Calculated properties

| Compound | Symmetry | Case | lab value | Theory | Remark | Result |
|---|---|---|---|---|---|---|
| Ge$_2$SbTe$_4$ | P$\bar{1}$ | selenium-for-tellurium substitution (SeTe) (5-fold site), 1 out of 20 | - | AM05 | doubtful: it includes the strain energy of another functional's geometry | substitution energy -0.2 eV |
| AgBaFS | P4/nmm | arsenic-for-sulfur substitution (AsS), 1 out of 8 | - | r2SCAN+D4 | doubtful | net spin moment of the cell 0.333 μB; largest spin moment on one atom 0.099 μB |
| Ba$_5$CrN$_5$ | C2/m | lanthanum-for-barium substitution (LaBa) (site 2 of 4), 1 out of 20 | - | r2SCANh | - | calculated widest gap near the Fermi level 0.466 eV; net spin moment of the cell 1 μB; largest spin moment on one atom 0.061 μB |
| MnSnSe4 | C2/m | neutral Sn vacancy, 36-atom cell | - | rVV10 | - | density of states within about 0.4 eV of the Fermi level 0.515 states/eV per atom; spin polarisation near the Fermi level 5.78 %; net spin moment of the cell 14.39 μB; largest spin moment on one atom 2.930 μB |
| Al$_6$Ga$_2$Sr | P4/mmm | neutral aluminum vacancy (VAl) (site 3 of 3), 36-atom host supercell | - | rMS-RPBEl | doubtful | density of states within about 0.4 eV of the Fermi level 0.398 states/eV per atom |
| Ni$_2$P$_2$Ta | - | (11$\bar{2}$0)-oriented slab, ~15 Å thick, indexed on the ordered crystal's axes, outermost Ni replaced by Pt | - | DFT (PBEsol) | - | work function 5.0 eV |
| AuFe$_2$Pd$_5$ | Pbam | neutral palladium vacancy (VPd) (site 1 of 3), 32-atom host supercell | - | r2SCAN meta-GGA | - | density of states within about 0.4 eV of the Fermi level 0.691 states/eV per atom; spin polarisation near the Fermi level -55.62 %; net spin moment of the cell 33.84 μB; largest spin moment on one atom 3.593 μB |
| Ag$_2$I$_4$Te | I4/m | (101) slab, 11.0 Å slab | - | HSEsol | - | electron affinity 3.8 eV |
| Al$_4$ScTi$_2$ | I4/mmm | zirconium-for-titanium substitution (ZrTi), 1 out of 8 | - | DFT (PBEsol) | - | substitution energy 0.2 eV |
| NiPt$_4$ | I4/m | - | - | HSE06 hybrid DFT | - | largest spin moment on one atom 1.415 μB |
| NaO$_6$RuSr$_2$ | P2$_1$/c | - | - | OFR2 | - | largest spin moment on one atom 0.635 μB |
| A15 AuV$_3$ | Pm$\bar{3}$n | antimony-for-gold substitution (Sb$_{Au}$), 25% Sb substitution | - | r2SCAN meta-GGA | - | density of states within about 0.4 eV of the Fermi level 1.139 states/eV per atom |
| NPtSbSr$_2$ | P4/mmm | lead-for-antimony substitution (PbSb), 1 out of 6 | - | r2SCAN+SOC | - | density of states within about 0.4 eV of the Fermi level 0.293 states/eV per atom |
| Au$_2$PdZn$_6$ | C2/m | (100) slab, 8.3 Å slab | - | DFT (PBEsol) | - | work function 4.3 eV |
| Ba$_2$BrInO$_3$ | P4/nmm | (100) slab, 6.4 Å slab | - | HSE06 hybrid DFT | - | ionization potential 5.2 eV |
| C$_4$TaTiWZr | Cm | - | - | r2SCAN meta-GGA | - | calculated band gap 0.0 eV |
| Ca3AuSn3Ge2 | P31m | Sc substituting for Ca, 1 in 9 | - | r2SCAN meta-GGA | - | substitution energy 0.5 eV |
| AuLaO | P4/nmm | - | - | HSE06 hybrid DFT | - | calculated band gap 0.4 eV |
| GeMn$_2$Ta | P4/mmm | lead-for-tantalum substitution (PbTa), 1 out of 8 | - | r2SCAN meta-GGA | - | density of states within about 0.4 eV of the Fermi level 0.752 states/eV per atom; net spin moment of the cell 31.18 μB; largest spin moment on one atom 2.471 μB |
| CoAl | P3m1 | (11-20) surface, 5.3 Å film | bulk CoAl (Pm-3m): band gap 0 eV (metallic, no gap) | r2SCAN meta-GGA | - | calculated band gap 0.0 eV |
| Pt$_2$Ta | I4/mmm | (001) slab, 4.2 Å slab | - | PET-MAD-S 1.6 (machine-learned potential) | - | surface energy 2.3 J/m2 |
| BrOSc | - | 2D form | - | HSE12 | - | ionization potential 8.3 eV |
| BaBiBS4 | P-1 | Zn substituting for B, 1 in 6 | - | PET-OMat-S (machine-learned potential) | - | substitution energy 1.0 eV |
| Ge$_3$SeSn$_2$Te$_4$ | Cm | neutral germanium vacancy (VGe) (site 3 of 3), 30-atom host supercell | - | r2SCAN meta-GGA | - | calculated widest gap near the Fermi level 0.572 eV; calculated gap between filled and empty levels 0.000 eV |
| Ag$_2$S$_2$Sr | Fddd | lanthanum-for-strontium substitution (LaSr), 1 out of 6 | - | OFR2 | doubtful: it includes the strain energy of another functional's geometry | substitution energy 0.3 eV |
| Pd$_2$W | I4/mmm | molybdenum-for-tungsten substitution (MoW), 20% Mo substitution | - | PBEsol+DMFT | - | largest lasting moment of a d shell in the paramagnet 0.133 μB; largest instantaneous moment of a d shell 1.785 μB |
| W3Mo3RuIr | R3 | - | - | DFT-LDA | - | density of states within about 0.4 eV of the Fermi level 1.025 states/eV per atom |
| Fe9PtNi2 | P4/mmm | neutral Fe vacancy (next to 9 Fe, 2 Ni and 2 Pt), 24-atom cell | - | DFT (PBEsol) | - | largest shift of a host atom 0.142 Å |
| CaFe$_3$O$_4$ | Pm$\bar{3}$m | - | - | PET-OMat-S (machine-learned potential) | - | volume 12 Å³/atom |
| CTaTi | R3m | hafnium-for-tantalum substitution (HfTa) (site 1 of 2), 1 out of 8 | - | AM05 | - | density of states within about 0.4 eV of the Fermi level 0.648 states/eV per atom |
| NTi$_2$Zn | P6$_3$/mmc | (10$\bar{1}$0) slab, 12.9 Å slab | - | r2SCAN meta-GGA | - | density of states within about 0.2 eV of the Fermi level 0.638 states/eV per atom |
| Br$_2$CdCl$_2$Rb$_2$ | I4/mmm | (100) slab, 10.4 Å slab | - | DFT (PBEsol) | - | surface energy 0.2 J/m2 |